DFT results

RPBE predicts that CaMn2O4 marokite (remark: in its own antiferromagnetic order) has a magnetic moment of 0.00 μB per atom.